formula & case & functional & remark & Ti 2p3/2 relative binding energy (substrate line set to zero) [eV] & initial-state component of the Ti 2p3/2 binding energy shift with respect to the substrate line [eV] & final-state contribution to the Ti 2p3/2 core-level shift relative to the substrate peak [eV] \\
\hline
pristine TiN(100) & surface Ti atom (bonded to 5 N, and to O of the adsorbate; 0.1 Å below the adsorbate-free surface's top heavy atom) beside intact adsorbed H2O2, coverage 0.86 per nm² & r2SCAN ΔSCF on r2SCAN+rVV10 geometries & its lab check passed, but had no case like this; at best metastable, as a reacted form is lower & 0.11 & 0.19 & -0.08 \\